Relaxed structures from a DFT study of an O vacancy near the interface of Al2O3 on In-terminated InAs(001)

They can include metastable forms and reference structures, such as a clean host or a free molecule. Learned potentials proposed many of the starting structures, and made any amorphous part.

A periodic cell (Al62As40H2In48O103, charge +1, net moment 1 μB), relaxed in r2SCAN:
255
Lattice="12.2171 0 0 0 12.2171 0 -0.1269 -0.2775 28.9809" pbc="T T T"
In 2.702 0.227 0.316
In 0.011 8.706 0.473
In 6.294 8.79 0.519
In 8.927 6.111 0.573
In 6.087 3.111 0.652
In 8.735 0.337 0.798
As 1.415 4.232 1.429
As 4.446 7.356 1.638
As 1.443 10.569 1.696
As 4.418 1.501 1.866
As 7.444 10.654 1.943
As 10.741 1.483 1.952
As 10.595 7.476 2.029
As 7.553 4.605 2.168
In 0.091 5.835 3.225
In 3.007 9.008 3.22
In 2.858 3.033 3.331
In 9.085 9.136 3.442
In 12.182 12.038 3.397
In 9.192 3.027 3.497
In 5.893 6.097 3.503
In 5.905 12.17 3.47
As 1.497 7.479 4.787
As 1.452 1.419 4.88
As 7.56 1.449 4.885
As 4.4 4.48 4.93
As 10.732 4.541 4.939
As 7.523 7.608 4.918
As 4.438 10.529 4.877
As 10.633 10.594 4.955
In 6.001 2.959 6.416
In 9.081 6.039 6.394
In 12.17 8.968 6.386
In 2.963 12.108 6.415
In 12.153 2.918 6.452
In 2.943 6.034 6.48
In 6.02 9.102 6.472
In 9.058 12.13 6.453
As 4.505 1.399 7.939
As 7.551 4.495 7.905
As 1.436 10.561 7.9
As 10.589 1.434 7.961
As 1.432 4.461 7.977
As 4.532 7.53 7.972
As 10.607 7.509 7.951
As 7.543 10.614 7.996
In 3.019 9.109 9.439
In 12.118 12.077 9.434
In 6.026 -0.07 9.537
In 2.973 2.923 9.469
In 9.05 2.975 9.467
In 12.067 5.929 9.503
In 6.04 5.969 9.505
In 9.074 9.036 9.477
As 1.487 7.498 10.838
As 1.41 1.398 10.973
As 7.551 1.489 11.045
As 4.524 4.39 11.007
As 7.576 7.491 11.021
As 4.477 10.631 11.038
As 10.609 10.574 10.969
As 10.556 4.409 11.089
In 2.936 5.962 12.393
In 0.021 9.025 12.352
In 9.1 -0.087 12.484
In 6.012 9.028 12.497
In 2.956 -0.016 12.562
In 12.088 2.821 12.577
In 9.091 6.008 12.628
In 6.011 2.933 12.663
As 4.362 7.524 13.898
As 10.831 7.521 13.902
As 7.492 10.669 13.93
As 1.429 4.437 13.973
As 1.399 10.597 13.968
As 10.648 1.244 14.205
As 4.462 1.396 14.224
As 7.46 4.553 14.214
In 9.223 9.184 15.153
In 8.778 2.618 15.392
In 3.172 3.284 15.521
In -0.016 5.943 15.526
In 2.918 9.158 15.505
In 5.69 6.013 15.609
H 8.247 7.741 15.667
In 12.002 11.683 15.728
In 5.897 11.879 15.713
O 7.209 1.336 16.015
O 4.721 10.097 16.123
O 11.004 9.908 16.276
O 3.995 5.004 16.509
O 10.821 5.124 16.714
O 6.367 7.538 16.912
O 1.363 6.684 17.006
O 3.751 7.694 17.123
O 1.179 0.062 17.238
Al 5.142 8.755 17.198
O 8.27 9.84 17.246
O 2.381 2.6 17.339
O 8.947 2.681 17.441
Al 7.944 8.095 17.536
O 1.739 9.62 17.482
Al 3.019 6.087 17.579
O 9.738 7.743 17.606
Al 7.259 1.352 17.778
O 11.465 1.787 17.81
Al 9.779 5.965 17.752
O 6.011 0.068 17.946
Al 0.931 1.671 17.94
O 8.132 5.354 17.91
Al 10.757 9.188 17.861
Al 1.337 8.06 18.126
Al 1.848 11.132 18.393
O 8.664 0.466 18.454
Al 8.663 10.957 18.523
Al 8.22 3.773 18.601
O 5.668 9.605 18.605
Al 9.986 1.753 18.718
O 6.728 2.783 18.738
O 10.421 10.652 18.809
O 12.011 8.45 18.932
Al 2.94 3.117 18.952
O 2.609 4.853 18.959
Al 5.091 11.225 18.984
O 3.412 11.465 18.952
O 2.436 7.339 19.302
O 7.552 7.746 19.269
O 5.483 5.123 19.432
O 10.087 5.904 19.483
O 1.609 2.11 19.609
Al 6.408 6.493 19.812
O 9.222 3.046 19.888
O 0.775 11.509 19.893
Al 5.782 3.536 20.028
O 8.027 10.242 19.96
O 4.237 2.608 20.068
Al 6.573 9.144 20.165
Al 11.183 11.504 20.156
O 10.613 0.93 20.32
Al 1.971 5.68 20.432
O 0.268 6.178 20.374
O 5.29 7.792 20.371
O 11.577 3.378 20.508
Al 11.174 5.026 20.529
Al 3.577 7.9 20.517
Al 11.647 7.81 20.576
Al 9.112 6.592 20.839
O 5.541 10.764 20.761
O 9.898 8.155 20.962
Al 0.871 2.788 21.058
O 7.504 6.026 21.151
O 2.974 9.38 21.264
Al 1.522 -0.08 21.425
Al 10.109 2.385 21.376
Al 8.932 9.722 21.416
O 6.704 3.542 21.546
O 3.118 6.514 21.498
O 10.606 10.529 21.53
O 3.284 0.057 21.631
O 5.936 1.033 21.643
Al 4.239 1.603 21.606
O 1.75 4.223 21.602
O 10.167 5.521 21.876
O 7.351 8.796 21.904
Al 4.083 10.635 21.898
O 0.264 8.272 22.013
O 0.831 1.386 22.12
Al 6.6 11.679 22.236
O 8.78 1.654 22.362
O 8.286 11.119 22.388
Al 1.655 9.319 22.54
O 0.833 10.914 22.483
Al 7.077 2.127 22.569
Al 7.114 5.108 22.618
O 3.864 2.653 22.907
Al 4.089 6.381 22.929
O 10.989 2.975 22.954
O 5.321 5.131 22.957
Al 11.405 10.762 23.11
O 5.345 10.887 23.165
O 4.834 7.898 23.258
Al 6.556 8.155 23.347
Al 1.57 4.582 23.391
Al 8.981 0.182 23.459
O 10.847 0.213 23.523
O 8.482 4.335 23.467
O 0.178 5.598 23.481
Al 10.472 4.925 23.576
O 2.981 10.377 23.629
Al 12.079 1.691 23.661
O 7.151 0.522 23.786
O 7.271 6.603 23.84
Al -0.002 7.419 23.788
Al 4.832 3.686 23.872
O 1.7 8.247 23.917
O 2.928 5.593 24.04
O 6.394 2.814 24.158
O 1.128 3.114 24.275
O 10.493 6.728 24.286
O 11.407 9.425 24.263
Al 4.249 11.304 24.429
Al 8.333 3.587 25.045
O 6.639 9.05 24.967
O 8.951 11.357 25.005
O 4.536 0.665 25.059
Al 2.62 9.198 25.104
O 0.608 0.879 25.259
Al 6.492 1.238 25.311
O 10.066 4.118 25.306
O 4.531 4.389 25.501
Al 7.265 6.306 25.587
Al 7.521 10.453 25.553
Al 3.632 5.973 25.704
O 0.239 7.544 25.777
O 3.482 7.8 25.839
O 4.229 10.154 25.769
O 8.197 1.983 25.859
Al 1.353 2.433 25.879
Al 10.542 6.87 26.023
Al 11.927 9.299 25.965
O 7.263 4.583 26.107
Al 5.163 8.432 26.06
O 1.386 10.152 26.064
O 5.669 6.74 26.216
O 8.717 7.035 26.302
O 6.488 11.702 26.258
Al 0.649 11.79 26.47
O 11.348 10.899 26.604
Al 9.676 11.244 26.613
Al 4.142 1.337 26.652
O 5.695 2.182 26.733
Al 5.682 3.969 26.74
O 2.78 2.284 26.779
Al 10.924 3.989 26.814
O 2.389 5.542 26.906
O 0.206 3.113 26.997
O 11.442 5.656 27.036
O 8.485 9.946 26.99
Al 0.856 6.444 27.07
Al 5.143 10.92 27.115
O 10.663 8.39 27.191
Al 8.737 1.859 27.549
Al 8.881 8.33 27.488
O 5.576 9.305 27.641
O 4.095 -0.085 27.764
O 9.42 0.246 27.785
O 10.062 2.933 27.924
O 0.946 0.376 28.026
H 9.107 5.152 28.027
O 5.054 4.307 28.352
O 1.2 7.195 28.58
O 7.561 1.701 28.86
In 12.021 2.113 28.852
In 3.115 5.28 28.943
O 8.005 7.749 28.873

A periodic cell (Al62As40H2In48O103, charge +2), relaxed in r2SCAN:
255
Lattice="12.2171 0 0 0 12.2171 0 -0.1269 -0.2775 28.9809" pbc="T T T"
In 3.136 5.613 0.046
In 2.664 0.158 0.345
In 12.066 8.69 0.29
In 8.822 6.168 0.545
In 6.064 3.093 0.626
In 6.091 8.853 0.65
In 8.651 0.283 0.751
As 1.342 4.204 1.454
As 1.315 10.51 1.631
As 4.331 7.338 1.743
As 4.382 1.486 1.851
As 10.661 1.473 1.892
As 10.53 7.493 1.982
As 7.392 10.652 2.006
As 7.505 4.596 2.156
In 0.006 5.853 3.186
In 2.857 9.011 3.235
In 2.813 3.001 3.331
In 12.121 12.036 3.345
In 9.14 3.019 3.472
In 5.855 6.05 3.532
In 9.052 9.112 3.452
In 5.848 12.179 3.495
As 1.409 7.452 4.802
As 1.402 1.385 4.865
As 7.524 1.448 4.891
As 4.345 4.448 4.945
As 10.695 4.522 4.917
As 7.487 7.584 4.921
As 4.367 10.51 4.86
As 10.597 10.596 4.943
In 12.124 2.908 6.44
In 5.972 2.951 6.429
In 9.061 6.023 6.394
In 12.118 8.973 6.396
In 2.92 12.092 6.417
In 9.023 12.121 6.449
In 2.898 6.021 6.479
In 5.977 9.092 6.454
As 4.481 1.376 7.942
As 7.537 4.478 7.91
As 1.41 10.543 7.912
As 10.566 1.416 7.954
As 1.402 4.444 7.982
As 4.503 7.516 7.958
As 10.579 7.495 7.961
As 7.513 10.595 7.988
In 3.012 9.098 9.444
In 12.094 12.067 9.441
In 6.013 -0.088 9.546
In 2.964 2.916 9.474
In 9.041 2.954 9.473
In 12.061 5.929 9.519
In 6.029 5.97 9.495
In 9.055 9.033 9.487
As 1.49 7.498 10.857
As 1.404 1.382 10.969
As 4.522 4.396 11.004
As 7.561 7.483 11.028
As 10.608 10.55 10.991
As 7.557 1.456 11.056
As 10.555 4.388 11.087
As 4.479 10.606 11.056
In 2.953 5.975 12.414
In 0.056 9.04 12.398
In 9.117 -0.103 12.522
In 6.006 9.002 12.534
In 2.928 -0.055 12.562
In 12.099 2.811 12.585
In 6.03 2.939 12.646
In 9.094 5.996 12.614
As 10.885 7.454 13.893
As 1.435 4.445 13.969
As 4.372 7.508 13.969
As 7.54 10.606 13.968
As 1.409 10.605 14.051
As 10.718 1.205 14.226
As 4.434 1.421 14.171
As 7.498 4.529 14.209
In 9.345 9.143 15.144
In 8.868 2.617 15.378
In 3.155 3.284 15.523
In 0.034 5.933 15.59
In 5.745 5.959 15.634
In 2.933 9.154 15.594
In 5.89 11.931 15.585
H 8.366 7.7 15.688
O 7.282 1.341 15.92
In 12.066 11.703 15.905
O 4.731 10.12 16.194
O 11.141 9.849 16.287
O 4 4.996 16.497
O 11.052 4.998 16.887
O 6.469 7.505 16.887
O 1.432 6.772 17.012
Al 5.256 8.731 17.177
O 1.43 0.059 17.316
O 2.319 2.67 17.344
O 3.859 7.687 17.253
O 8.633 9.688 17.32
O 9.012 2.627 17.449
Al 8.089 7.944 17.516
Al 3.07 6.105 17.572
O 9.883 7.589 17.618
O 1.827 9.63 17.559
Al 7.258 1.379 17.68
O 5.892 0.202 17.764
O 11.46 1.481 17.803
O 8.233 5.283 17.791
Al 9.906 5.839 17.819
Al 10.695 9.18 17.867
Al 0.942 1.636 17.959
Al 1.307 8.099 18.191
O 8.583 0.42 18.432
O 5.987 9.647 18.46
Al 8.795 10.937 18.533
Al 1.976 11.101 18.509
O 6.703 2.836 18.601
Al 8.261 3.74 18.587
Al 9.964 1.651 18.742
O 10.551 10.73 18.785
Al 5.274 11.205 18.803
Al 2.853 3.208 18.959
O 2.569 4.95 18.965
O 11.992 8.508 18.996
O 5.436 5.228 19.262
O 7.648 7.675 19.272
O 3.581 11.138 19.258
O 2.346 7.439 19.438
O 1.537 2.177 19.599
O 9.964 5.765 19.584
Al 5.709 3.62 19.834
Al 6.348 6.558 19.782
O 9.118 2.901 19.922
O 8.211 10.163 19.936
O 0.86 11.558 19.913
O 4.193 2.686 20.022
Al 6.707 9.18 20.111
Al 11.263 11.491 20.194
O 5.287 7.933 20.272
O 10.598 0.888 20.363
Al 1.919 5.79 20.441
O 11.465 3.413 20.512
O 0.18 6.239 20.481
Al 3.575 7.97 20.588
O 5.802 10.929 20.552
Al 11.102 5.068 20.697
Al 11.706 7.926 20.687
Al 9.022 6.651 20.825
Al 0.768 2.829 21.039
O 9.942 8.132 21.033
O 7.404 6.078 21.146
Al 4.126 10.904 21.237
Al 10.033 2.312 21.427
O 6.541 3.644 21.371
O 3.058 9.469 21.368
Al 1.528 0.013 21.458
O 3.268 0.253 21.514
O 1.659 4.273 21.55
O 3.162 6.522 21.512
Al 8.994 9.722 21.452
Al 4.258 1.769 21.646
O 10.681 10.483 21.558
O 5.944 1.143 21.819
O 7.393 8.779 21.855
O 10.034 5.546 22.034
O 0.812 1.45 22.119
O 0.381 8.352 22.114
Al 6.568 11.722 22.296
O 8.29 11.118 22.356
O 8.659 1.559 22.457
Al 7.102 2.429 22.52
O 0.878 10.974 22.458
Al 6.993 5.145 22.565
Al 1.798 9.424 22.706
O 5.058 10.93 22.826
O 3.689 2.793 22.915
O 10.925 2.887 22.941
O 5.275 5.121 23.025
Al 4.055 6.383 22.986
Al 11.495 10.751 23.143
O 8.042 3.964 23.339
Al 1.54 4.529 23.335
O 4.906 7.83 23.318
Al 6.607 8.181 23.319
Al 9.008 0.104 23.493
O 10.873 0.187 23.475
O 0.209 5.652 23.492
Al 12.039 1.664 23.648
Al 10.664 5.217 23.68
O 7.367 6.587 23.813
Al 4.751 3.686 23.931
Al 0.14 7.537 23.887
O 2.718 10.425 23.945
O 2.858 5.524 24.025
O 1.894 8.158 23.979
O 7.053 0.017 24.058
O 6.154 2.58 24.129
O 1.017 3.132 24.261
O 11.662 9.451 24.345
Al 4.184 11.23 24.286
O 10.62 6.908 24.41
O 6.641 9.272 24.767
Al 8.303 3.523 25.001
O 9.123 11.33 25.021
O 4.489 0.54 25.074
O 9.964 4.266 25.174
O 0.606 0.873 25.268
Al 6.364 1.163 25.31
Al 2.679 9.159 25.262
Al 7.466 10.751 25.322
O 4.58 4.581 25.543
Al 7.501 6.251 25.532
Al 3.374 5.894 25.687
O 4.338 10.106 25.723
O 8.124 1.933 25.776
Al 1.283 2.453 25.855
O 0.419 7.54 25.854
O 3.718 7.655 25.9
O 7.232 4.56 26.044
Al 5.302 8.539 26.005
Al 12.08 9.334 26.099
Al 10.615 7.068 26.18
O 1.496 10.123 26.328
O 8.873 6.972 26.391
O 6.513 11.791 26.446
O 6.444 7.289 26.475
Al 0.683 11.819 26.519
Al 4.048 1.309 26.611
O 2.771 2.38 26.648
O 11.396 10.944 26.625
O 5.59 2.19 26.713
Al 10.823 4.027 26.731
Al 9.672 10.997 26.663
Al 5.651 3.961 26.769
O 8.357 9.798 26.812
O 0.127 3.165 26.952
O 2.282 5.457 26.96
O 11.38 5.672 27.05
Al 5.129 10.968 27.121
Al 0.801 6.389 27.168
Al 7.897 8.174 27.261
O 10.939 8.515 27.298
Al 8.672 1.714 27.455
O 3.969 -0.101 27.729
O 9.976 2.85 27.731
O 5.56 9.378 27.715
O 9.319 0.089 27.758
O 0.955 0.477 28.051
H 9.035 5.034 28.091
O 5.027 4.341 28.371
O 1.161 7.058 28.714
O 7.522 1.67 28.806
In 11.921 2.142 28.793
O 7.725 7.701 28.928

A periodic cell (Al62As40H2In48O103, charge +2), relaxed in r2SCAN:
255
Lattice="12.2171 0 0 0 12.2171 0 -0.1269 -0.2775 28.9809" pbc="T T T"
In 2.718 0.184 0.326
In 12.162 8.685 0.418
In 6.315 8.766 0.489
In 6.069 3.088 0.621
In 8.926 6.102 0.561
In 8.735 0.308 0.774
As 1.411 4.224 1.431
As 4.462 7.356 1.634
As 1.409 10.534 1.66
As 4.415 1.484 1.867
As 10.741 1.456 1.941
As 7.451 10.632 1.941
As 10.592 7.449 2.035
As 7.543 4.581 2.139
In 0.101 5.832 3.219
In 2.991 8.994 3.189
In 2.858 3.022 3.33
In 9.088 9.123 3.441
In 12.188 12.018 3.387
In 9.188 3.019 3.472
In 5.896 6.069 3.492
In 5.914 12.151 3.46
As 1.508 7.465 4.775
As 4.428 10.511 4.845
As 1.454 1.401 4.865
As 7.568 1.437 4.867
As 4.403 4.465 4.923
As 10.738 4.524 4.912
As 7.523 7.588 4.899
As 10.639 10.58 4.945
In 6.012 2.947 6.405
In 12.155 2.903 6.437
In 9.091 6.028 6.377
In 12.176 8.957 6.375
In 6.015 9.084 6.448
In 2.967 12.091 6.4
In 9.061 12.117 6.441
In 2.952 6.02 6.475
As 4.511 1.385 7.918
As 10.589 1.424 7.944
As 7.562 4.485 7.886
As 10.614 7.496 7.933
As 1.442 10.548 7.886
As 1.432 4.448 7.959
As 4.535 7.521 7.959
As 7.539 10.6 7.97
In 3.024 9.101 9.434
In 12.121 12.068 9.42
In 6.029 -0.083 9.526
In 2.978 2.911 9.453
In 9.056 2.966 9.46
In 12.074 5.918 9.496
In 6.051 5.963 9.492
In 9.075 9.027 9.46
As 1.493 7.489 10.827
As 10.612 10.563 10.949
As 1.413 1.39 10.956
As 7.554 1.478 11.027
As 4.53 4.384 10.983
As 7.581 7.486 11.008
As 4.482 10.624 11.028
As 10.56 4.402 11.078
In 0.023 9.016 12.344
In 2.949 5.959 12.385
In 9.104 -0.099 12.473
In 6.018 9.023 12.494
In 2.956 -0.024 12.554
In 12.095 2.816 12.571
In 6.014 2.926 12.648
In 9.097 6.005 12.623
As 4.37 7.521 13.894
As 10.83 7.523 13.896
As 7.496 10.666 13.925
As 1.436 4.437 13.959
As 1.401 10.588 13.96
As 10.651 1.236 14.19
As 4.462 1.395 14.208
As 7.463 4.546 14.197
In 9.22 9.179 15.163
In 8.777 2.608 15.379
In 3.179 3.287 15.511
In -0.007 5.946 15.517
In 2.92 9.156 15.511
In 5.708 6.015 15.611
H 8.247 7.733 15.659
In 12.006 11.678 15.727
In 5.894 11.88 15.706
O 7.203 1.335 16.004
O 4.725 10.098 16.12
O 11.003 9.91 16.279
O 4.002 5.01 16.494
O 10.84 5.125 16.711
O 6.373 7.541 16.915
O 1.368 6.696 16.996
O 3.757 7.701 17.12
O 1.185 0.062 17.232
Al 5.15 8.761 17.2
O 2.385 2.607 17.327
O 8.272 9.834 17.251
O 8.937 2.68 17.427
O 1.736 9.624 17.477
Al 3.024 6.093 17.564
O 9.743 7.744 17.603
Al 7.948 8.088 17.55
Al 9.786 5.964 17.738
Al 7.25 1.357 17.771
O 11.459 1.775 17.794
O 5.996 0.078 17.934
Al 0.928 1.676 17.918
O 8.136 5.356 17.872
Al 10.756 9.193 17.867
Al 1.332 8.066 18.125
O 8.653 0.467 18.446
Al 1.844 11.133 18.396
Al 8.661 10.958 18.525
Al 8.21 3.781 18.581
O 5.677 9.613 18.606
Al 9.978 1.753 18.705
O 6.717 2.792 18.73
O 10.419 10.657 18.813
Al 2.939 3.124 18.945
O 2.611 4.863 18.944
O 12.013 8.462 18.942
Al 5.09 11.231 18.979
O 3.408 11.453 18.969
O 2.432 7.352 19.302
O 7.556 7.742 19.284
O 5.49 5.133 19.437
O 10.07 5.904 19.474
O 1.602 2.11 19.584
Al 6.395 6.507 19.841
O 9.205 3.047 19.871
O 0.771 11.508 19.898
Al 5.782 3.544 20.033
O 8.03 10.245 19.965
O 4.226 2.627 20.085
Al 6.574 9.156 20.175
Al 11.178 11.511 20.16
O 10.605 0.938 20.314
Al 1.967 5.691 20.414
O 0.263 6.194 20.375
O 5.281 7.812 20.378
O 11.559 3.39 20.482
Al 11.166 5.042 20.521
Al 3.568 7.916 20.521
Al 11.656 7.831 20.593
Al 9.104 6.611 20.825
O 5.547 10.784 20.757
Al 0.847 2.781 21.021
O 9.905 8.167 20.967
O 7.498 6.054 21.178
O 2.973 9.391 21.286
Al 1.519 -0.082 21.428
Al 10.094 2.398 21.358
Al 8.93 9.733 21.427
O 3.108 6.521 21.494
O 10.609 10.539 21.545
O 3.278 0.073 21.648
Al 4.226 1.629 21.63
O 6.703 3.561 21.554
O 1.737 4.212 21.565
O 5.922 1.055 21.66
O 10.16 5.536 21.869
O 7.35 8.81 21.919
Al 4.089 10.656 21.883
O 0.278 8.275 22.042
O 0.821 1.391 22.101
Al 6.596 11.7 22.242
O 8.773 1.672 22.361
O 8.282 11.14 22.389
O 0.839 10.919 22.502
Al 7.071 2.148 22.574
Al 7.116 5.134 22.639
Al 1.672 9.329 22.586
O 3.859 2.679 22.942
O 10.983 2.987 22.934
O 5.319 5.154 22.949
Al 4.082 6.394 22.922
Al 11.41 10.773 23.124
O 5.335 10.904 23.161
Al 1.538 4.549 23.342
O 4.834 7.903 23.257
Al 6.555 8.173 23.37
Al 8.981 0.203 23.456
O 10.85 0.229 23.525
O 8.488 4.356 23.473
O 0.171 5.588 23.462
Al 12.071 1.698 23.642
Al 10.464 4.924 23.562
O 2.978 10.364 23.661
O 7.149 0.545 23.795
Al 0.004 7.406 23.773
Al 4.838 3.728 23.881
O 7.264 6.622 23.895
O 2.885 5.563 23.994
O 1.714 8.23 23.96
O 6.395 2.848 24.171
O 1.095 3.105 24.263
O 10.514 6.734 24.288
O 11.427 9.442 24.292
Al 4.251 11.298 24.439
Al 8.327 3.602 25.048
O 6.646 9.099 24.969
O 8.966 11.386 25.007
O 4.546 0.66 25.078
Al 2.68 9.173 25.128
O 0.635 0.863 25.257
Al 6.492 1.264 25.32
O 10.068 4.117 25.304
O 4.567 4.524 25.503
Al 7.54 10.483 25.567
Al 3.453 5.929 25.657
Al 7.352 6.355 25.651
O 0.227 7.534 25.814
O 3.582 7.733 25.83
O 4.243 10.143 25.788
O 8.192 1.999 25.867
Al 1.337 2.43 25.866
Al 10.593 6.875 26.024
Al 11.977 9.313 25.981
O 7.291 4.61 26.124
Al 5.243 8.431 26.138
O 1.432 10.13 26.104
O 8.826 7.076 26.33
O 6.51 11.736 26.281
O 5.941 6.884 26.497
Al 0.693 11.791 26.48
Al 4.134 1.386 26.642
O 11.387 10.912 26.611
Al 9.715 11.263 26.599
O 5.678 2.251 26.724
O 2.789 2.362 26.73
Al 10.905 3.98 26.818
Al 5.691 4.054 26.756
O 2.312 5.506 26.917
O 0.177 3.083 26.995
O 8.535 9.956 26.984
O 11.422 5.643 27.07
Al 0.815 6.427 27.122
Al 5.142 10.972 27.114
O 10.748 8.422 27.326
Al 8.73 1.86 27.55
Al 8.943 8.357 27.529
O 5.574 9.387 27.695
O 4.078 -0.037 27.753
O 9.45 0.26 27.779
O 10.041 2.946 27.947
O 0.981 0.398 28.036
H 9.056 5.144 28.009
O 5.016 4.322 28.37
O 1.204 7.17 28.621
In 11.99 2.102 28.845
O 7.546 1.666 28.851
O 8.068 7.784 28.915
In 3.097 5.306 28.965
